Calculated properties

* β-WB in Cmcm: r²SCAN+rVV10 electronic density of states near the Fermi level (within about 0.2 eV) 0.368 states/eV per atom, Fermi-surface average of v_F 7.067 10⁵ m/s
* TaMoS4, sheet: DFT-LDA electronic density of states near the Fermi level (within about 0.2 eV) 0.446 states/eV per atom
* Al2WMo in C2/m, -1% biaxial strain in the (001) plane: r2SCAN meta-GGA electronic density of states near the Fermi level (within about 0.2 eV) 0.486 states/eV per atom, Fermi-surface average of v_F 6.939 10⁵ m/s, E_strain 4.104 meV/atom, mean in-plane stress σ_∥ (positive = tensile) -4.335 GPa
* MnP-type NiSi in Pnma, +6.75% shear strain between [010] and [100]: WC electronic density of states near the Fermi level (within about 0.2 eV) 0.259 states/eV per atom